DFT results

Compound  Space group  Functional  V/N [Å³/atom]
YbBiO4  Fddd  DFT (r2SCAN)  12
RbCaRu<sub>4</sub>SiAs<sub>3</sub>  I4/mmm  DFT (r2SCAN)  20